Computed values

crystal & symmetry & theory & result & experiment \\
\hline
Lu6ZnInC2 & P4/mmm & PET-MAD-S 1.6 (machine-learned potential) & Voigt–Reuss–Hill shear modulus 69.04 GPa; Young's modulus (Voigt–Reuss–Hill average) 166.5 GPa; elastic constant C$_{11}$ 196.1 GPa; elastic constant C$_{12}$ 44.04 GPa; elastic constant C$_{13}$ 42.12 GPa; elastic constant C$_{33}$ 199.0 GPa & - \\
GaAl$_5$Sb$_3$As$_3$ & No. 156 & PET-OMat-S (machine-learned potential) & Voigt–Reuss–Hill shear modulus 32.00 GPa; Young's modulus (Voigt–Reuss–Hill average) 80.40 GPa; elastic constant C$_{11}$ 101.3 GPa; elastic constant C$_{12}$ 33.54 GPa; elastic constant C$_{13}$ 27.98 GPa; elastic constant C$_{33}$ 113.1 GPa & - \\
Mn6FeNi & Pm-3 & PET-OMat-S (machine-learned potential) & Voigt–Reuss–Hill shear modulus 93.33 GPa; Young's modulus (Voigt–Reuss–Hill average) 223.3 GPa; elastic constant C$_{11}$ 300.2 GPa; elastic constant C$_{12}$ 33.61 GPa; elastic constant C$_{44}$ 73.27 GPa; VRH Poisson's ratio 0.196 & - \\
zinc-blende AlP & - & r2SCAN & Voigt–Reuss–Hill shear modulus 52.02 GPa; Young's modulus (Voigt–Reuss–Hill average) 131.1 GPa; elastic constant C$_{11}$ 137.9 GPa; elastic constant C$_{12}$ 67.39 GPa; elastic constant C$_{44}$ 67.48 GPa & - \\
2H-Si & - & r2SCAN & Voigt–Reuss–Hill shear modulus 67.70 GPa; Young's modulus (Voigt–Reuss–Hill average) 164.7 GPa; energy difference ΔE relative to the diamond-type (A4) structure 12.74 meV/atom; VRH Poisson's ratio 0.217; empirical Vickers hardness estimate 10.22 GPa & Si (Fd-3m): shear modulus 68.9 GPa, Young's modulus 161 GPa (polycrystal, approximate value), microindentation hardness 1150 kgf/mm²; Si (cubic, Fd-3m): Poisson's ratio 0.28 \\
ordered PbS$_{0.5}$Se$_{0.5}$ & No. 12 & MACE-MPA-0 (machine-learned potential) & Voigt–Reuss–Hill shear modulus 22.90 GPa; Young's modulus (Voigt–Reuss–Hill average) 58.96 GPa; VRH Poisson's ratio 0.287; longitudinal acoustic velocity (polycrystalline average) 3.181 km s⁻¹; v$_t$ (polycrystal) 1.737 km s⁻¹; Debye temperature from elastic wave velocities 188.3 K & - \\
InScGaAlO$_6$ & No. 146 & MACE-MPA-0 (machine-learned potential) & Voigt–Reuss–Hill shear modulus 83.10 GPa; Young's modulus (Voigt–Reuss–Hill average) 216.5 GPa; elastic constant C$_{11}$ 314.5 GPa; elastic constant C$_{12}$ 142.7 GPa; elastic constant C$_{13}$ 111.0 GPa; elastic constant C$_{33}$ 293.1 GPa & - \\
ordered InSe$_{0.5}$S$_{0.5}$ & No. 187 & PET-OMAD-S+D3(BJ) (machine-learned potential) & Voigt–Reuss–Hill shear modulus 19.24 GPa; Young's modulus (Voigt–Reuss–Hill average) 49.17 GPa; elastic constant C$_{11}$ 72.23 GPa; elastic constant C$_{12}$ 29.79 GPa; elastic constant C$_{13}$ 20.35 GPa; elastic constant C$_{33}$ 53.27 GPa & - \\
NaLiAl2S4 & C2221 & MACE-MPA-0 (machine-learned potential) & Voigt–Reuss–Hill shear modulus 12.02 GPa; Young's modulus (Voigt–Reuss–Hill average) 32.56 GPa; VRH Poisson's ratio 0.355; longitudinal acoustic velocity (polycrystalline average) 5.204 km s⁻¹; v$_t$ (polycrystal) 2.469 km s⁻¹; Debye temperature from elastic wave velocities 293.6 K & - \\
GeSi7 & Pm & PET-OMat-S (machine-learned potential) & Voigt–Reuss–Hill shear modulus 59.62 GPa; Young's modulus (Voigt–Reuss–Hill average) 144.0 GPa & - \\
ordered In$_{0.25}$Ga$_{0.25}$Al$_{0.5}$Sb & No. 25 & MACE-MPA-0+D3(BJ) (machine-learned potential) & Voigt–Reuss–Hill shear modulus 23.11 GPa; Young's modulus (Voigt–Reuss–Hill average) 60.73 GPa & - \\
Cd3HgS2Se2 & Pmm2 & Stillinger-Weber (force field) & Voigt–Reuss–Hill shear modulus 31.81 GPa; Young's modulus (Voigt–Reuss–Hill average) 80.61 GPa & - \\